According to RPBE//rev-vdW-DF2, SiH2CH3 adsorbed on Ni/Si-terminated NiSi(111) precovered with 0.6 iPr-dad per nm² (1.54 nm² cell, iPr-dad: 1,4-diisopropyl-1,4-diazabutadiene) (remark: the same calculation in rev-vdW-DF2 missed its lab check on clean surfaces; the clean surface's cell may differ in width) has a shift in adsorption energy vs. the clean surface (positive if weaker) of 0.07 eV.

At the rev-vdW-DF2 level, Ru(Me-amd)2(CO)2 adsorbed on Ru(0001) precovered with 12.6 Si per nm² (1.59 nm² cell, Me-amd: N,N'-dimethylacetamidinate) (remark: this method missed its lab check on clean surfaces; the surface itself rearranges; an adsorbed state may be short-lived; the layer has a lower arrangement that the search missed; the search may have missed a lower arrangement of the layer; the clean surface was searched harder than the layer; it binds differently on the clean surface) shows a shift in adsorption energy vs. the clean surface (positive if weaker) of 3.83 eV.

At the optB88-vdW//rev-vdW-DF2 level, AlH(CH₃) adsorbate on Al/Ni-terminated NiAl(110) with a preadsorbed iPr-amd density of 1.2 nm⁻² (1.64 nm² cell, iPr-amd: N,N'-diisopropylacetamidinate) (remark: the same calculation in rev-vdW-DF2 missed its lab check on clean surfaces; the clean surface's cell may differ in width) shows a shift in adsorption energy vs. the clean surface (positive if weaker) of -0.14 eV.

At the r²SCAN+rVV10//rev-vdW-DF2 level, CH₃CH₂O adsorbed on the Mo(110) surface with 2.3 preadsorbed EtCp ligands per nm² (supercell area of 1.75 nm²) (remark: the same calculation in rev-vdW-DF2 missed its lab check on clean surfaces; the clean surface's cell may differ in width) shows a shift in adsorption energy vs. the clean surface (positive if weaker) of 0.37 eV.

At the optB88-vdW//rev-vdW-DF2 level, BH₃ on Rh(211) in the presence of preadsorbed acac (1.7 ligands/nm²) (1.78 nm² cell, acac: acetylacetonate) (remark: the same calculation in rev-vdW-DF2 missed its lab check on clean surfaces; the clean surface's cell may differ in width) shows a shift in adsorption energy vs. the clean surface (positive if weaker) of 0.01 eV.

At the rev-vdW-DF2 level, SiH₃CH₃ on the Si-terminated IrSi(011) surface (axes b < a < c) with a precoverage of 7.6 Si per nm² (supercell area of 1.57 nm²) (remark: this method missed its lab check on clean surfaces; it may split as it lands) shows a shift in adsorption energy vs. the clean surface (positive if weaker) of -0.01 eV.

At the optB88-vdW//rev-vdW-DF2 level, CH₃CHOH adsorbed on the Ir(111) surface with 1.9 preadsorbed EtCp ligands per nm² (supercell area of 1.61 nm²) (remark: the same calculation in rev-vdW-DF2 missed its lab check on clean surfaces; the clean surface's cell may differ in width) shows a shift in adsorption energy vs. the clean surface (positive if weaker) of 0.11 eV.

According to rev-vdW-DF2, SiH₂I on the Si-terminated (112) surface of tetragonal MoSi₂ bearing 2.4 (CH₃)₃CN species per nm² (supercell area of 1.65 nm²) (remark: this method missed its lab check on clean surfaces; the clean surface's cell may differ in width) has a shift in adsorption energy vs. the clean surface (positive if weaker) of 0.35 eV.

At the r²SCAN+rVV10//rev-vdW-DF2 level, Cu(Me-amd) adsorbed on Al-terminated θ-CuAl2(001) precovered with 6.8 CH3 per nm² (1.46 nm² cell, Me-amd: N,N'-dimethylacetamidinate) (remark: the same calculation in rev-vdW-DF2 missed its lab check on clean surfaces; the surface itself rearranges; the layer rearranges into a higher form than its reference, and a lower one may exist; an adsorbed state may be short-lived) shows a shift in adsorption energy vs. the clean surface (positive if weaker) of 0.53 eV.

According to RPBE//rev-vdW-DF2, Si₂H₆ adsorbate on the Si-terminated (111) surface of CoSi₂ precovered with 3.4 C₂H₅C₅H₄ per nm² (supercell area of 1.49 nm²) (remark: the same calculation in rev-vdW-DF2 missed its lab check on clean surfaces; the layer has a lower arrangement that the search missed; the clean surface's cell may differ in width) has a shift in adsorption energy vs. the clean surface (positive if weaker) of 0.07 eV.

According to optB88-vdW//rev-vdW-DF2, SiH₃Cl on Mo₃Si(110) with Si termination and an F precoverage of 17.7 per nm² (supercell area of 1.35 nm²) (remark: the same calculation in rev-vdW-DF2 missed its lab check on clean surfaces; the surface itself rearranges; it binds differently on the clean surface) has a shift in adsorption energy vs. the clean surface (positive if weaker) of 1.06 eV.

According to RPBE//rev-vdW-DF2, AlH(CH3)2 adsorbed on Al-terminated RuAl(100) precovered with 1.9 dmbd per nm² (1.61 nm² cell, dmbd: 2,3-dimethylbutadiene) (remark: the same calculation in rev-vdW-DF2 missed its lab check on clean surfaces; the clean surface's cell may differ in width) has a shift in adsorption energy vs. the clean surface (positive if weaker) of 0.58 eV.